Calculated properties

When Cs2Rb2AgAuP2 (space group C2) is calculated with hybrid DFT (HSE06), the bulk elastic modulus is 19 GPa.